{"compound": "Co₄NbW", "space_group": "F-43m, cubic", "method": "SevenNet-0 (machine-learned potential)", "K_0 [GPa]": 234}
{"compound": "In5Al3N4P4", "space_group": "P3m1", "system": "+1% biaxial strain in the (0001) plane", "method": "PET-OMAD-S+D3(BJ) (machine-learned potential)", "E_strain [meV/atom]": 1.696, "⟨σ_∥⟩ (tension positive) [GPa]": 1.504}